Computed values

At the PET-OMat-S (machine-learned potential) level, Ti2CN (space group #59) (-0.8% uniaxial strain parallel to [010]) shows an average volume per atom of 9.9 A^3/atom. At the PBE+D3(BJ) level, SrGa2In2 (space group Imm2) shows a density of states within about 0.2 eV of the Fermi energy of 0.308 states/eV per atom. According to PBEsol+SOC, K3Sr (space group Pm-3m) has a calculated energy gap of 0.00 eV. At the PBE level, an atomically thin sheet of MoTiTe4 shows a workfunction of 4.80 eV. At the PBE level, Cr2PAs (space group P-6m2) shows a density of states within about 0.2 eV of the Fermi energy of 0.650 states/eV per atom, a spin polarization around the Fermi energy of 24.40 % and a maximum local spin moment of 2.252 μB. At the PBE level, TiHfPb2O6 (space group #87) (-0.75% biaxial strain parallel to (001)) shows a calculated energy gap of 2.25 eV. According to PBE, AuLi2KO2 (space group #44) has a lattice parameter along the a axis of 3.930 Å, a lattice parameter b of 4.201 Å, a unit-cell parameter c of 11.65 Å, a crystal density of 4.869 g/cm³ and a mean nearest-neighbour (NN) spacing of 2.078 Å. According to MACE-MPA-0 (machine-learned potential), CuAlCr2Te6 (space group R3) has a shear modulus (VRH average) of 11.65 GPa, an aggregate Young's modulus Y (VRH) of 31.64 GPa, an elastic modulus C11 of 68.86 GPa, an elastic modulus C12 of 25.79 GPa, an elastic modulus C13 of 27.25 GPa and an elastic modulus C33 of 43.65 GPa. According to PBE+D3(BJ), As8Te9 (space group #166) (-1% biaxial strain parallel to (0001)) has a lattice parameter along the a axis of 3.986 Å, a unit-cell parameter c of 95.92 Å, a crystal density of 6.596 g/cm³, a mean nearest-neighbour (NN) spacing of 2.818 Å, a shortest As–neighbor distance in the first coordination shell of 2.618 Å and a longest As–X distance (X = first-shell neighbor) of 2.956 Å. At the LDA level, Sc2O2Se (space group I4/mmm) shows an average volume per atom of 14.0 A^3/atom. At the revPBE level, V2TiZrN4 (space group #10) (remark: doubtful) shows a calculated energy gap of 0.00 eV. According to PBE, VHfN2 (space group #123) (non-spin-polarized) (remark: doubtful: it includes the strain energy of another functional's geometry) has a total energy referenced to the ferromagnetically initialised calculation of 43.71 meV per V atom. According to PBE+D3(BJ), CuSbF2Cl2 (space group #31) has an average volume per atom of 18.3 A^3/atom. At the SevenNet-0 (machine-learned potential) level, GaScYN3 (space group #44) shows an E_f of -1.21 eV per atom. At the LAK level, YHf2Zr (space group P-6m2) (at 1.5 GPa) shows an average volume per atom of 25.5 A^3/atom. At the optB88-vdW level, PdCo2NiO4 (space group P2/m) (-2.25% biaxial strain in the (100) plane, other dimensions held) (remark: doubtful) shows a density of states within about 0.2 eV of the Fermi energy of 0.198 states/eV per atom.